r²SCAN+rVV10 run on fcc Au(111) on a cubic SrS(100) substrate (remark: this method failed a lab check: work of separation) finished: work per unit area to separate the interface into two free surfaces = 0.878 J/m2